Calculated properties

W, thallium dissolved at low concentration
functional: r2SCAN
heat of solution of Tl on W's site: 3.45 eV
heat of solution of Tl on W's site at saturation: 3.45 eV
change of volume by one atom of Tl on W's site: 4.8 Å³